Calculated properties

Formula & Space group & System & Theory & Remark & Result \\
\hline
wurtzite GaN & P63mc & B on Ga's site next to a vacancy of N, charge +1 & r²SCAN & such values missed their lab check & initial-state N 1s binding-energy shift from the perfect crystal (mean over 3 atoms 2.0 Å from the defect's centre) 0.85 eV; initial-state N 1s binding-energy shift from the perfect crystal (mean over 3 atoms 3.3 Å from the defect's centre) 0.46 eV; initial-state N 1s binding-energy shift from the perfect crystal (mean over 2 atoms 3.4 Å from the defect's centre) 0.45 eV; initial-state N 1s binding-energy shift from the perfect crystal (one atom 4.0 Å from the defect's centre) 0.27 eV \\
β-N$_4$Si$_3$ & - & C$_{\mathrm{Si}}$-P$_{\mathrm{Si}}$, in the q = -3 charge state & r²SCAN & such values missed their lab check & initial-state N 1s binding-energy shift from the perfect crystal (one atom 1.7 Å from the defect's centre, the lower in value of 2 sorts there) -1.24 eV; initial-state N 1s binding-energy shift from the perfect crystal (one atom 1.7 Å from the defect's centre, the higher in value of 2 sorts there) -1.12 eV; initial-state N 1s binding-energy shift from the perfect crystal (one atom 1.8 Å from the defect's centre) -2.91 eV; initial-state N 1s binding-energy shift from the perfect crystal (one atom 2.4 Å from the defect's centre, the lower in value of 2 sorts there) -0.70 eV; initial-state N 1s binding-energy shift from the perfect crystal (one atom 2.4 Å from the defect's centre, the higher in value of 2 sorts there) -0.52 eV; initial-state Si 2p binding-energy shift from the perfect crystal (one atom 2.5 Å from the defect's centre) -1.20 eV \\
w-AlN & - & S$_{\mathrm{N}}$-V$_{\mathrm{Al}}$, in the q = -2 charge state & r²SCAN & such values missed their lab check & initial-state N 1s binding-energy shift from the perfect crystal (mean over 2 atoms 2.5 Å from the defect's centre) -2.55 eV; initial-state N 1s binding-energy shift from the perfect crystal (one atom 2.7 Å from the defect's centre) -2.13 eV; initial-state N 1s binding-energy shift from the perfect crystal (one atom 3.0 Å from the defect's centre) -0.99 eV \\